Formula & Symmetry & System & Functional & Remark & Result & expt. \\
\hline
Cd3Se2Te & Cmc21 & (110) surface, 8.7 Å film & PBEsol & - & ionization energy 5.66 eV & - \\
GeNiSi & F-43m & - & PBE & - & cell parameter a 5.609 Å; crystal density 6.000 g/cm³; average nearest-neighbour interatomic distance 2.429 Å; shortest interatomic distance d_min 2.429 Å & - \\
rhombohedral Zr2N2ClBr & R3m & freestanding sheet, layer count 1 & SevenNet-l3i5+D3(BJ) (machine-learned potential) & - & E_f -1.81 eV per atom & - \\
monoclinic HfZrS2Se2 & Cm & freestanding sheet, 2 ML & LAK & - & ionization energy 6.14 eV & - \\
triclinic In4Ga2P3As3 & P1 & neutral Ga on the As site (Ga_{As}) (next to 3 Ga and 1 In), periodic cell with 24 atoms & r2SCAN & - & average displacement of first-nearest-neighbor atoms away from the defect site 0.010 Å; largest atomic shift in the host crystal 0.084 Å & - \\
tetragonal TiO2 & I4/mmm & O-site Cl (Cl_{O}) (2-fold site), with 12.5% chlorine & GFN1-xTB (tight binding) & - & computed largest energy gap near the Fermi level 1.818 eV; computed E_LUMO − E_HOMO 0.000 eV & TiO2 (TiO2(B)): band gap = 3.0 eV (n-type) \\
hexagonal Zr5CuPb3 & P63/mcm & Cu-site Au (Au_{Cu}), substituted fraction x = 1/4 & PBE & - & mean density of states in a window of roughly ±0.4 eV centred on E_F 0.791 states/eV per atom & - \\
trigonal SbTe2 & P-3m1 & neutral vacant Sb site (Va_{Sb}), in the tellurium-rich limit, using a cell of 27 atoms & MACE-MPA-0 (machine-learned potential) & doubtful: it relaxed to a cell whose proportions differ from the given one's by over 8% & formation energy 1.25 eV & - \\